crystal	space group	case	method	calculated energy gap [eV]
triclinic Tl2KCsO2	P-1, no. 2	-	r²SCAN0	2.98
monoclinic ordered WSe1.5S0.5	Cm, no. 8	two-dimensional (2D) nanosheet, 2 layers	HSE06	1.78